DFT results

Formula  Space group  Case  Method  Remark  ΔE_sub [eV]
Sr2Ag4GaSn3  C222  In_Sn (4-fold site), 1 in every 9 substituted  r2SCAN meta-GGA  doubtful: it includes the strain energy of another functional's geometry  -0.03
Sc3CoGa3Ge2  P31m  Al substituting for Ge, 1 in 6  r2SCAN-L  doubtful: it includes the strain energy of another functional's geometry  0.52
rhombohedral Sb2Te3  R-3m  Ni substituting for Sb, 1 in 14  rVV10  doubtful  0.95
LuBiO4  C2/c  N_O (3-fold site), 1 in every 16 substituted  LAK  doubtful: it includes the strain energy of another functional's geometry  4.78
ScInO3  R3  Cd_In (site 1 of 2), 1 in every 8 substituted  r2SCAN meta-GGA  -  3.42
rock-salt GaTe  Fm-3m  Zn_Ga, 1 in every 27 substituted  vdW-DF3-opt2  doubtful  -0.14
NiHfP2  P4/nmm  Co_Ni, 1 in every 8 substituted  PET-OMat-S (machine-learned potential)  -  0.15
KAs2  C2/m  Ba substituting for K, 1 in 12  r2SCAN meta-GGA  -  -0.31
Ca2PdZn4Si3  P-4m2  Au_Zn (site 3 of 3), 1 in every 12 substituted  HSE06 hybrid DFT  -  -0.32
L10 VIr  P4/mmm  Ru_V, 1 in every 16 substituted  DFT (PBEsol)  -  0.43
Cs2LiIrBr6  P-3m1  Se_Br, 1 in every 18 substituted  SCAN+rVV10  doubtful: it includes the strain energy of another functional's geometry  1.85
CaRh2  Fd-3m  Cd_Ca, 1 in every 8 substituted  r2SCAN meta-GGA  doubtful  1.18